CaTi2SnO6 (Amm2) by HSE06 hybrid DFT → phonon thermal conductivity in the direction of highest conductivity at room temperature from HSE06 Boltzmann transport calculations 6.35 W/mK
sodium ozonide (Imm2, orthorhombic) by r2SCAN+U, with HSE06's ε∞ → max. Gamma-point phonon frequency (incl. LO/TO splitting) 1101 cm-1
Ga4HgAs4Se (Cm, monoclinic), temperature: 300, grain: 20, mass of: Hg, mass: 69.7 by Boltzmann equation in r2SCAN, with Hg's mass set to 69.7 → κl,avg (T = 300 K, grain size 20 nm, BTE/r2SCAN, mass of one species altered) 2.07 W/mK
In4AgBa (Cmcm, orthorhombic) by r2SCAN meta-GGA → electrical resistivity due to phonon scattering at room temperature in the direction of highest conductivity (r²SCAN plus any spin-orbit coupling correction) 31.10 μΩ-cm